DFT results

compound & symmetry & system & theory & remark & result & measured \\
\hline
Zr$_{5}$Hf$_{3}$C$_{4}$S$_{2}$O$_{2}$ & Pm & - & OFR2 & doubtful: it includes the strain energy of another functional's geometry & mixing energy relative to Zr$_{4}$C$_{2}$SO and Hf$_{4}$C$_{2}$SO in the R-3m structure -1.733 meV atom⁻¹ & - \\
Zn$_{3}$AgRh$_{2}$ & P4/mmm & - & HISS & - & computed energy gap 0.00 eV & - \\
(010) Ir$_{2}$LaSrGe$_{4}$ surface & Amm2 & d$_{slab}$ = 11.0 Å & PBEsol & - & workfunction 3.78 eV & - \\
(11-20) Ga$_{3}$Co$_{4}$Mg surface & R-3m & d$_{slab}$ = 6.1 Å & r²SCAN & doubtful & workfunction 4.31 eV & - \\
(100) Al$_{2}$Pd$_{5}$Y surface & I4/mmm & d$_{slab}$ = 4.1 Å & r²SCAN & - & workfunction 4.14 eV & - \\
chalcopyrite MgSiP2 & I-42d & Zr substituting for Mg, 1 in 10 & PBEsol & - & total magnetization of the cell 1.925 μ_B; largest single-site spin moment (m$_{max}$) 0.737 μ_B & - \\
ZrRhCuIn & F-43m & - & PBEsol & - & wavenumber of the lowest-lying optical phonon at the Brillouin zone centre (negative if imaginary) 99.58 cm^-1 & - \\
zincblende cadmium selenide & - & - & LDA & - & hole eff. mass (directional harmonic avg.) 0.102 m_0 & CdSe (P63mc): hole mass 0.6 m_e (density-of-states) \\
CsCl-type RhIn & Pm-3m & - & revTPSS & - & electronic density of states near the Fermi level (within about 0.4 eV) 0.499 states/eV per atom & - \\
(110) FeHfScMg surface & P4mm & d$_{slab}$ = 8.6 Å & HSE12+SOC & - & workfunction 3.82 eV & - \\
BiSeBr & - & sheet & LDA & doubtful & CBM depth below vacuum 4.79 eV & - \\
CsClF2 & R-3m & neutral F vacancy, 32-atom cell, from the pure elements & HSE06 & doubtful: it includes the strain energy of another functional's geometry & E$_{f}$ 2.08 eV & - \\
Al$_{2}$RhZr & P4/mmm & Ga$_\text{Al}$, 1-in-16 replacement & HSE06 & - & electronic density of states near the Fermi level (within about 0.4 eV) 0.437 states/eV per atom & - \\
TaNaN$_{2}$ & I-42d & - & HSE06 & - & electron effective mass 0.71 m_0 & - \\
NiPt2I9 & P321 & - & r²SCAN & doubtful: it includes the strain energy of another functional's geometry & mixing energy relative to PtI$_{3}$ and NiI$_{3}$ in the P321 structure -30.15 meV atom⁻¹ & - \\
cubic strontium titanate & - & Si$_\text{Ti}$, 1-in-8 replacement & optB88-vdW & - & substitutional energy 2.31 eV & - \\
MgV$_{2}$O$_{6}$ (magnesium metavanadate) & C2/c & (001) facet, d$_{slab}$ = 10.8 Å & r²SCAN & - & CBM depth below vacuum 5.48 eV & - \\
ZnCd$_{2}$MgS$_{4}$ & R3m & - & PBEsol & - & K$_{0}$ 63 GPa & - \\
Cd$_{2}$Pb$_{2}$S$_{3}$Te & P1 & neutral F$_\text{i}$, supercell size: 32 atoms & r²SCAN & - & computed largest gap near E$_{F}$ 1.045 eV; computed E$_{LUMO}$ − E$_{HOMO}$ 0.000 eV & - \\
Hg$_{3}$Cd$_{2}$SeTe$_{4}$ & C2 & - & PBEsol & - & atomic volume 33.2 Å^3/atom & - \\
Pt$_{2}$NbMg & P4/mmm & neutral H$_\text{i}$, 32-atom supercell, referenced to the pure elements & vdW-DF-cx & doubtful: it includes the strain energy of another functional's geometry & E$_{f}$ 0.12 eV & - \\
(11-20) Al$_{3}$InSb$_{4}$ surface & R3m & d$_{slab}$ = 6.6 Å & N12 & - & CBM depth below vacuum 4.46 eV & - \\
ScZr4Cu & P4/mmm & (110) surface, 8.9 Å film & HSE06 & - & computed energy gap 0.00 eV & - \\
Sc$_{5}$Se$_{4}$ & I4/m & neutral V$_\text{Se}$, supercell size: 27 atoms & LDA & - & electronic density of states near the Fermi level (within about 0.4 eV) 0.928 states/eV per atom & - \\
Sc$_{2}$YN$_{3}$ & Pmmn & Hf$_\text{Sc}$ (site 1 of 2), 1-in-8 replacement & r2SCAN+rVV10 & - & substitutional energy -0.37 eV & - \\
MnCu$_{4}$Si$_{2}$S$_{7}$ & P1 & neutral V$_\text{S}$ (site 2 of 4), supercell size: 28 atoms & r2SCAN+rVV10 & - & total magnetization of the cell 10 μ_B; largest single-site spin moment (m$_{max}$) 4.401 μ_B & - \\
Al$_{5}$InAs$_{6}$ & C2 & Ga$_\text{In}$, 1-in-4 replacement & PBEsol & - & substitutional energy -0.24 eV & - \\
VHf$_{3}$Se$_{6}$Te$_{2}$ & Pm & two-dimensional structure, layer count 1 & r²SCAN & doubtful: it includes the strain energy of another functional's geometry & heat of formation -1.19 eV/atom & - \\
Cr$_{3}$V$_{13}$ & Amm2 & neutral H$_\text{i}$, 32-atom supercell, Cr-rich conditions & TM & doubtful: it includes the strain energy of another functional's geometry & E$_{f}$ -0.43 eV & - \\
K$_{2}$TcCl$_{6}$ (potassium hexachlorotechnetate) & - & thin film exposing the (111) face, around 11 Å in thickness & r²SCAN & - & electronic density of states near the Fermi level (within about 0.2 eV) 1.366 states/eV per atom & - \\
Sc4ZrAg5 & P4/mmm & (110) surface, 9.5 Å film & LDA & - & electronic density of states near the Fermi level (within about 0.2 eV) 1.103 states/eV per atom & - \\
SrMg5Pd2 & Immm & (010) surface, 12.2 Å film & PBEsol & - & surface energy per unit area 0.80 J/m² & - \\